Computed values

Calculations on Ag2Sc3AsTe4 (R-3m) with r2SCAN+rVV10, Reuss's bound at 300 K yield a Reuss bulk modulus at 300 K from dispersion-corrected r2SCAN of 56.4 GPa.

With r2SCAN+rVV10, Reuss's bound at 300 K, we obtain for RbK2Na9Bi4 (P4/mmm) a Reuss bulk modulus at 300 K from dispersion-corrected r2SCAN of 17.2 GPa.